Simulation summary

Task: estimate the LDA+U result for a 2D slab of V$_2$O$_5$ (vanadium pentoxide) in P2$_1$/c (1 layer).
Answer: IP 8.89 eV